V6SiAs [Pm-3] by r2SCAN => formation energy per atom -0.53 eV per atom
LiTlHPO3 [C2] by r2SCAN shifted to the HSE06 gap+SOC => refractive index n_b at 589 nm 1.89, real part of the refractive index at 589 nm with the electric field 11° off the a axis 1.91, principal refractive index at 589 nm (axis inclined 10° to c) 1.94
MoCr2Rh5 [I4/mmm] by r2SCAN => distance between the nearest chromium and rhodium atoms 2.68 Å, distance between the nearest molybdenum and rhodium atoms 2.68 Å, minimum Rh–Rh interatomic distance 2.68 Å
Zr2PdZn [P4/mmm] by r2SCAN => DOS at the Fermi level 0.66 per eV per atom